Computed values

PW91 run on InSc2N3 [I4/mmm] finished: GH = 123.4 GPa, E_VRH = 302.7 GPa, C11 = 370.0 GPa, C12 = 65.33 GPa, C13 = 116.9 GPa
SevenNet-l3i5 (machine-learned potential) run on indium silver oxide InAgO [Cmme] (remark: doubtful: it relaxed to a cell whose proportions differ from the given one's by over 8%) finished: GH = 9.05 GPa, E_VRH = 25.54 GPa, highest zone-center phonon frequency of the computed cell = 430.6 cm⁻¹
DFT (PBEsol) run on HgZnSeTe [R3m] finished: GH = 17.05 GPa, E_VRH = 45.77 GPa, C11 = 70.64 GPa, C12 = 34.50 GPa, C13 = 34.66 GPa, C33 = 88.86 GPa
EAM (force field) run on TiFe3Co2 intermetallic [Cmmm] finished: GH = 61.29 GPa, E_VRH = 164.1 GPa
PET-OMat-S (machine-learned potential) run on W3Ta2CN4 [Amm2] finished: GH = 191.2 GPa, E_VRH = 485.6 GPa, Hill-averaged Poisson ratio = 0.270, polycrystalline longitudinal sound velocity = 6.299 km/s, polycrystalline shear wave velocity = 3.535 km/s, elastic Debye temperature θD = 532.2 K
DFT (r2SCAN) run on GaSb (gallium(III) antimonide) [F-43m], using the InSb cell parameters finished: GH = 23.27 GPa, E_VRH = 47.42 GPa, C11 = 41.47 GPa, C12 = 3.90 GPa, C44 = 26.85 GPa, Hill-averaged Poisson ratio = 0.019 [expt.: unstrained GaSb (phase not stated): shear modulus 34.2 GPa (isotropic average); unstrained GaSb (sphalerite, F-43m): Poisson's ratio 0.3; unstrained GaSb (zincblende, F-43m): Young's modulus 88 GPa (isotropic polycrystal average)]
DFT (r2SCAN) run on zinc-blende cuprous bromide finished: GH = 10.63 GPa, E_VRH = 29.80 GPa, C11 = 58.22 GPa, C12 = 46.75 GPa, C44 = 16.04 GPa [expt.: C11 43.5 GPa, C12 34.9 GPa, C44 14.7 GPa]
PET-OMAD-S (machine-learned potential) run on PbGeCSi [P3m1] finished: GH = 44.82 GPa, E_VRH = 113.0 GPa, C11 = 141.2 GPa, C12 = 51.31 GPa, C13 = 39.97 GPa, C33 = 165.4 GPa
DFT (PBEsol) run on lead cadmium selenide PbCdSe2 [R-3m] finished: GH = 24.69 GPa, E_VRH = 65.45 GPa, C11 = 93.92 GPa, C12 = 45.86 GPa, C13 = 49.05 GPa
PET-MAD-S 1.6 (machine-learned potential) run on tantalum niobium carbide TaNb2C3 [Immm] finished: GH = 124.9 GPa, E_VRH = 317.3 GPa, Hill-averaged Poisson ratio = 0.271, polycrystalline longitudinal sound velocity = 6.335 km/s, polycrystalline shear wave velocity = 3.553 km/s, elastic Debye temperature θD = 525.1 K
PET-OMat-S (machine-learned potential) run on ordered Sn0.6Ge0.2Si0.2 [R3m] finished: GH = 27.21 GPa, E_VRH = 67.68 GPa, C11 = 84.21 GPa, C12 = 26.84 GPa, C13 = 20.13 GPa, C33 = 93.24 GPa
PBE+D3(BJ) run on InBAs2 [P-4m2] finished: GH = 41.67 GPa, E_VRH = 105.7 GPa, C11 = 130.8 GPa, C12 = 33.40 GPa, C13 = 53.37 GPa, C33 = 149.8 GPa
MACE-MPA-0 (machine-learned potential) run on ordered Ta0.25Nb0.75C [R-3m] finished: GH = 187.1 GPa, E_VRH = 475.5 GPa, C11 = 583.7 GPa, C12 = 208.7 GPa, C13 = 244.9 GPa, C33 = 547.1 GPa
PET-OMAD-S (machine-learned potential) run on LiAg7 intermetallic [Fm-3m], using the LiPt7 cell parameters finished: GH = 56.20 GPa, E_VRH = 152.3 GPa, C11 = 217.2 GPa, C12 = 154.6 GPa, C44 = 83.11 GPa, Hill-averaged Poisson ratio = 0.355
PET-MAD-S 1.6 (machine-learned potential) run on Hf2Ba2P3F3 [P-6m2] finished: GH = 7.95 GPa, E_VRH = 20.90 GPa, C11 = 18.38 GPa, C12 = 14.29 GPa, C13 = 4.19 GPa, C33 = 120.9 GPa
DFT (PBEsol) run on Nb4C3N [Pm-3m] finished: GH = 207.7 GPa, E_VRH = 513.6 GPa, C11 = 723.5 GPa, C12 = 125.3 GPa, C44 = 162.1 GPa
PET-OMat-S (machine-learned potential) run on rubidium vanadium chromium oxide RbVCrO6 [Imma] finished: GH = 82.87 GPa, E_VRH = 201.0 GPa, Hill-averaged Poisson ratio = 0.213, polycrystalline longitudinal sound velocity = 7.644 km/s, polycrystalline shear wave velocity = 4.617 km/s, elastic Debye temperature θD = 638.2 K
SevenNet-0 (machine-learned potential) run on titanium niobium silicide TiNbSi4 [Amm2] finished: GH = 40.92 GPa, E_VRH = 112.2 GPa
DFT (PBEsol) run on KClF4 (potassium tetrafluorochlorate(III)) [I4/mcm] finished: GH = 8.41 GPa, E_VRH = 22.29 GPa, C11 = 26.88 GPa, C12 = 17.46 GPa, C13 = 16.60 GPa
MACE-MPA-0 (machine-learned potential) run on GaAl4 [I4/mmm] finished: GH = 20.53 GPa, E_VRH = 56.58 GPa, C11 = 111.3 GPa, C12 = 60.56 GPa, C13 = 62.57 GPa, C33 = 101.1 GPa
Stillinger-Weber (force field) run on CdZn5S5Te [P3m1] finished: GH = 32.10 GPa, E_VRH = 86.87 GPa, C11 = 166.9 GPa, C12 = 86.22 GPa, C13 = 68.91 GPa, C33 = 122.0 GPa
DFT (PBEsol) run on rubidium potassium niobium oxide Rb2KNbO8 [I-42m] finished: GH = 13.41 GPa, E_VRH = 35.37 GPa, C11 = 77.57 GPa, C12 = 20.15 GPa, C13 = 17.05 GPa
MACE-MPA-0 (machine-learned potential) run on YNdO3 [P3m1] finished: GH = 30.95 GPa, E_VRH = 86.03 GPa, C11 = 211.2 GPa, C12 = 133.0 GPa, C13 = 93.63 GPa, C33 = 149.3 GPa
MACE-MPA-0 (machine-learned potential) run on InLaOTe [R3m] finished: GH = 19.28 GPa, E_VRH = 51.64 GPa, C11 = 101.1 GPa, C12 = 59.12 GPa, C13 = 24.83 GPa, C33 = 77.60 GPa